Within DFT (PBEsol), Nb7C2N5 (Immm) (Immm order with 43% unlike pairs) is found to have an electronic DOS in a window of about ±0.4 eV centered on the Fermi energy of 0.433 states/eV per atom and a relative energy taking the Immm atomic ordering with 48% unlike-species pairs as zero of 0.646 meV/atom.
Within DFT (r2SCAN), VTe5 (Cmcm) is found to have an electronic DOS in a window of about ±0.4 eV centered on the Fermi energy of 0.265 states/eV per atom, a spin polarization near E_F of 47.64 % and a maximum local spin moment of 1.606 Bohr magnetons.
Within MEAM (force field), FeCo8 (I4/mmm) (+0.8% uniaxial strain along [100]) is found to have a volume per atom of 11.2 Å³ per atom.
Cr4Al23 (P63/mmc) was studied in DFT (PBEsol), where its calculated bandgap equals 0.00 eV.
Within hybrid DFT (HSE06), Pd3Ni3Ag2AuSn6 (R3) is found to have a calculated bandgap of 0.00 eV.
Within PBEsol+U+D3(BJ), Li3CuCl6 (R3) is found to have a maximum local spin moment of 0.686 Bohr magnetons.
Within MS-B86bl, CrRh5 (P4/mmm) (-2.4% uniaxial strain along [100]) is found to have an electronic DOS in a window of about ±0.2 eV centered on the Fermi energy of 1.043 states/eV per atom, an elastic strain energy of 12.81 meV/atom and a σ_uniaxial (tensile > 0) of -12.81 GPa.
Na4SrCO (P-6m2) was studied in DFT (PBEsol), where its calculated bandgap equals 0.00 eV.
Within B1WC, TlH2N (P21/m) (+1.5% biaxial strain in the (001) plane) (remark: doubtful: a label or description may not fit the structure that was computed) is found to have a calculated bandgap of 1.53 eV.
WNiP (P-62m) (-1.2% uniaxial strain along [0001]) was studied in DFT (r2SCAN), where its a-axis length equals 5.813 Å, its c lattice constant equals 3.724 Å, its D_calc equals 12.50 g/cm³, its avg. NN distance r_NN equals 2.294 Å, its shortest center-to-vertex distance in the W coordination polyhedron equals 2.406 Å and its distance from tungsten to the furthest atom in its first coordination sphere equals 3.033 Å.
1T-TiS2 (P-3m1) was studied in rev-vdW-DF2, where its electronic DOS in a window of about ±0.2 eV centered on the Fermi energy equals 0.187 states/eV per atom, its Fermi-surface average of v_F equals 2.866 10⁵ m/s, its Hill-averaged shear modulus G_H equals 31.38 GPa, its Young's modulus (Voigt–Reuss–Hill average) equals 75.27 GPa, its C11 equals 143.9 GPa and its C12 equals 28.67 GPa.
Within SevenNet-0 (machine-learned potential), Sc2Cu6Ge (C2/m) (at 9 GPa) is found to have a volume per atom of 13.5 Å³ per atom.
InB7P6As2 (P3m1) (-0.8% biaxial strain in the (0001) plane) was studied in r²SCAN+D3(BJ), where its volume per atom equals 13.3 Å³ per atom.
YInAl2O6 (Cm) was studied in SevenNet-0 (machine-learned potential) (remark: without LO-TO splitting), where its maximum zone-center phonon frequency (no LO-TO splitting) equals 793 1/cm.
PdNi2Si2 (I4/mmm) (at 4 GPa) was studied in DFT (r2SCAN), where its calculated bandgap equals 0.00 eV.
Within DFT (PBEsol), Cd3Sn2Se3TeS (Cm) (on the lattice of Cd3Zn2Se3TeS) (remark: doubtful) is found to have an average electron effective mass of 0.22 mₑ.
Within DFT (r2SCAN), MgHgSi2As4 (Aem2) (remark: doubtful) is found to have a directionally averaged hole effective mass (harmonic mean) of 0.216 mₑ.
MoWCo4Ni2 (Cmmm) was studied in WC, where its electronic DOS in a window of about ±0.2 eV centered on the Fermi energy equals 1.206 states/eV per atom.
Within MACE-MPA-0 (machine-learned potential), Ir3CuAl3 (R3m) (-3.6% biaxial strain in the (10-10) plane, other dimensions held) is found to have an elastic strain energy of 59.33 meV/atom and a mean in-plane normal stress in the tension-positive convention of -21.19 GPa.
Within hybrid DFT (HSE06), TiSeO5 (C2/c) (on the lattice of MnSeO5) is found to have a calculated bandgap of 3.72 eV.
Within hybrid DFT (HSE06), Zr3Pt2NiSi3 (P3m1) is found to have an average electron effective mass of 0.95 mₑ.
Within EAM (force field), FeCo3Ni12 (P4/mmm) is found to have a volume per atom of 11.0 Å³ per atom.
Ta3MoN2 (P3m1) (-1.5% biaxial strain in the (0001) plane) was studied in DFT (r2SCAN), where its lattice strain Δd/d_0 of the (0001) planes equals 2.045 %.
C12H8AgN5O3 (C2) (at 1.5 GPa) was studied in HSE06+D3, where its calculated smallest valence-to-conduction band gap at the same k-point equals 3.175 eV.
SrRh2S6 (P-31m) was studied in DFT (PBEsol) (remark: without LO-TO splitting), where its maximum zone-center phonon frequency (no LO-TO splitting) equals 320 1/cm.
Within DFT (PBEsol), MgTiN2 (I41/amd) (remark: without LO-TO splitting) is found to have a maximum zone-center phonon frequency (no LO-TO splitting) of 590 1/cm.
Within DFT (r2SCAN), AgCu5P (P4/mmm) is found to have an a-axis length of 3.861 Å, a c lattice constant of 6.211 Å, a D_calc of 8.191 g/cm³, an avg. NN distance r_NN of 2.416 Å, a shortest center-to-vertex distance in the Ag coordination polyhedron of 2.646 Å and a distance from silver to the furthest atom in its first coordination sphere of 2.730 Å.
C20Cl14N4 (P-1) (at 3 GPa) was studied in r²SCAN+D3(BJ), where its calculated bandgap equals 1.31 eV.
NbCrMo4 (Cmmm) was studied in SevenNet-0 (machine-learned potential), where its K_0 equals 210 GPa.
Sr3Ge2O7 (I4/mmm) (+1.5% uniaxial strain along [110]) was studied in DFT (r2SCAN), where its directionally averaged hole effective mass (harmonic mean) equals 1.450 mₑ, its elastic strain energy equals 2.064 meV/atom and its σ_uniaxial (tensile > 0) equals 3.855 GPa.
Within HSE12s, Ca8Te3SeCl8 (C2/m) is found to have a calculated bandgap of 2.44 eV.
Within DFT (PBEsol), CuGaSTe (Cc) is found to have a directionally averaged hole effective mass (harmonic mean) of 0.221 mₑ, a Hill-averaged shear modulus G_H of 31.52 GPa, a Young's modulus (Voigt–Reuss–Hill average) of 82.12 GPa, a Poisson's ratio (Hill) of 0.303 and a longitudinal sound velocity v_l (polycrystalline) of 4.504 km/s.